Calculated properties

a-SiO2/a-InGaZnO4 stack, added F atom (bonded to 1 Ga at 1.97 Å, 1 Zn at 2.14 Å and 1 In at 2.21 Å; 3.0 Å into the amorphous InGaZnO4 from the interface) at an O vacancy with added H and F (charge +2; 2.9 Å into the amorphous InGaZnO4 from the interface) in a stack; HSE06 ΔSCF (remark: atoms' shifts narrowly missed their lab check; one small model of the interface; includes a wider rearrangement of the stack); XPS binding energy of F 1s from the valence-band edge of amorphous InGaZnO4, with single-line calibration to experiment: 683.20 eV
fluorinated monoclinic HfO2(-111) surface (18.3 F/nm²), surface F atom (bonded to Hf; 0.5 Å below the adsorbate-free surface's top heavy atom) beside intact adsorbed NH3, 0.76 nm⁻² coverage; r²SCAN ΔSCF on r²SCAN+rVV10 geometries (remark: its lab check passed, but had no case like this; the surface is metastable, as it has a lower form; a bond of the surface opens); binding energy Eb of the fluorine 1s level with respect to the vacuum level of the surface without adsorbates (calibrated to one measured line): 691.21 eV
a-Al2O3/a-InGaZnO4 stack, added F atom (bonded to 2 Al at 1.89 to 1.90 Å and 1 In at 2.40 Å; 0.7 Å into the amorphous Al2O3 from the interface) at an O vacancy with added 2 F (charge 0; 0.5 Å into the amorphous Al2O3 from the interface) in a stack; HSE06 ΔSCF (remark: atoms' shifts narrowly missed their lab check; one small model of the interface; includes a wider rearrangement of the stack; atoms move off their sites); core-level F 1s binding energy (on a scale that puts the mean O 1s line of the amorphous Al2O3 at 531 eV, calibrated to one measured line of each element): 686.13 eV
bare TiN(100) surface, F atom (bonded to Ta, and to Ti of the surface; one of 4 alike) of intact adsorbed TaF5, 0.86 nm⁻² coverage; PBEsol ΔSCF on r²SCAN+rVV10 geometries (remark: its lab check passed, but had no case like this); binding energy of the F 1s photoemission line (zero at the Fermi level, calibrated using one measured line): 685.80 eV
ZrO2(-111) (monoclinic, clean surface), F atom (bonded to Si; F-Si 1.63 Å) of intact adsorbed SiF4, 0.75 nm⁻² coverage; r²SCAN ΔSCF on r²SCAN+rVV10 geometries (remark: its lab check passed, but had no case like this; at best metastable, as a reacted form is lower); binding energy Eb of the fluorine 1s level with respect to the vacuum level of the surface without adsorbates (calibrated to one measured line): 690.50 eV
Si0.5Ge0.5(100)(2×1) surface with one chlorine atom bonded to each end of every dimer, F atom (bonded to Ge of the surface) of reacted NF3 (split into FN (on Ge and Si), F (on Si) and F (on Ge)), 0.82 nm⁻² coverage; PBEsol ΔSCF on r²SCAN+rVV10 geometries (remark: one random arrangement of the alloy; other products may be lower); binding energy Eb of the fluorine 1s level with respect to the vacuum level of the surface without adsorbates (calibrated to one measured line): 689.91 eV
a-Al2O3 (7.2 F/nm²), surface F atom (bonded to 2 Al; 0.1 Å above the adsorbate-free surface's top heavy atom) beside reacted CF2 (split into CF (on Al and O) and F (on Al)), 0.90 nm⁻² coverage; PBEsol ΔSCF on r²SCAN+rVV10 geometries (remark: its lab check passed, but had no case like this; one small patch, and a learned potential made the glass; the surface is metastable, as it has a lower form; other products may be lower); binding energy Eb of the fluorine 1s level with respect to the vacuum level of the surface without adsorbates (calibrated to one measured line): 692.89 eV
adsorbate-free Ir(111), F atom (in F5W; bonded to W; F-W 1.89 Å) of the adsorbed product of the step WF6 → WF5* + F*, 0.98 nm⁻² coverage; r²SCAN ΔSCF on r²SCAN+rVV10 geometries (remark: its lab check passed, but had no case like this; the product may have lower forms; a charge-transfer final state, so the main line may lie higher); binding energy of the F 1s photoemission line (zero at the Fermi level, calibrated using one measured line): 683.14 eV
Al2O3 on GaN(0001), added F atom (bonded to 1 Ga at 1.92 Å and 1 Al at 1.97 Å with an angle of 92°; 0.2 Å into the amorphous Al2O3 from the interface at the Ga face (0001) of GaN) at an N vacancy with added 2 F (charge +1; 1.1 Å into the GaN from the interface at the Ga face (0001) of GaN) in a stack; HSE06 ΔSCF (remark: atoms' shifts narrowly missed their lab check; one small model of the interface; the glass has partly ordered; includes a wider rearrangement of the stack); F 1s core-level energy below the GaN valence band maximum, with one-point calibration to experiment: 684.10 eV
OH-terminated anatase TiO2(001) (4.7 terminal OH nm⁻²), F atom (bonded to Cl, and to Ti of the surface) of intact adsorbed ClF3, 0.78 nm⁻² coverage; PBEsol ΔSCF on r²SCAN+rVV10 geometries (remark: its lab check passed, but had no case like this; the real surface's full reconstruction is left out; partly dissociated, with a bond stretched by over 18%; less sure, as electrons probably drifted into a level that the hole pulls down); binding energy Eb of the fluorine 1s level with respect to the vacuum level of the surface without adsorbates (calibrated to one measured line): 691.45 eV
TiN(001)–monoclinic HfO2(010)–TiN(001) sandwich structure, added F atom (bonded to 5 Ti at 2.27 to 2.34 Å; in the electrode's outer plane) at F on N's site (in the electrode's outer plane) in a stack; r²SCAN ΔSCF (remark: atoms' shifts narrowly missed their lab check; one small model of the interface; the stack has a lower, rebuilt form; the oxide's binding energies are probably too high); F 1s CEBE (zero at EF, scale calibrated to one measured line): 686.24 eV
bare GaN(10-10) surface, F atom (bonded to Ga of the surface; F-surface Ga 1.75 Å) of reacted SF6 (split into F3S (on N), F (on N) and 2 × F (on Ga)), 1.01 nm⁻² coverage; PBEsol ΔSCF on r²SCAN+rVV10 geometries (remark: its lab check passed, but had no case like this; other products may be lower); binding energy Eb of the fluorine 1s level with respect to the vacuum level of the surface without adsorbates (calibrated to one measured line): 688.58 eV
amorphous Al2O3 between TaN(001) electrodes with 4.8 more O per nm², added F atom (bonded to 1 Al at 1.71 Å and 1 Ta at 2.18 Å with an angle of 141°; 2.0 Å into the amorphous Al2O3 from the electrode's outer plane) at interstitial F (2.0 Å into the amorphous Al2O3 from the electrode's outer plane) in a stack; LAK ΔSCF on r²SCAN geometries (remark: atoms' shifts narrowly missed their lab check; one small model of the interface; the stack has a lower, rebuilt form; the oxide's binding energies are probably too high); F 1s CEBE (zero at EF, scale calibrated to one measured line): 686.49 eV
clean (110) face of SnO2 in the rutile structure, F atom (in F5Mo; bonded to Mo; F-Mo 1.82 Å; one of 3 alike) of reacted MoF6 (split into F5Mo (on O and Sn) and F (on Sn)), 0.78 nm⁻² coverage; HSE06 ΔSCF on r²SCAN+rVV10 geometries (remark: its lab check passed, but had no case like this; other products may be lower; less sure, as electrons probably drifted into a level that the hole pulls down); binding energy Eb of the fluorine 1s level with respect to the vacuum level of the surface without adsorbates (calibrated to one measured line): 692.11 eV
bare AlN(10-10) surface, F atom (bonded to C, and to Al of the surface; F-C 1.50 Å, F-surface Al 1.95 Å) of intact adsorbed hexafluoroacetylacetone (enol), 1.08 nm⁻² coverage; PBEsol ΔSCF on r²SCAN+rVV10 geometries (remark: its lab check passed, but had no case like this; at best metastable, as a reacted form is lower); binding energy Eb of the fluorine 1s level with respect to the vacuum level of the surface without adsorbates (calibrated to one measured line): 692.74 eV
clean Si(111)-(2×2) adatom–rest-atom surface, F atom (bonded to Si of the surface) of reacted HF (split into F (on Si) and H (on Si)), 0.65 nm⁻² coverage; r²SCAN ΔSCF on r²SCAN+rVV10 geometries (remark: the real surface's full reconstruction is left out; other products may be lower); binding energy Eb of the fluorine 1s level with respect to the vacuum level of the surface without adsorbates (calibrated to one measured line): 690.62 eV